DFT results

Ba2Au4Ge5 [No. 69] / r²SCAN / absorption of a small sphere in water (400 to 700 nm) 19 μm²/μm³ / absorption of a small sphere in water (700 to 1350 nm) 4.9 μm²/μm³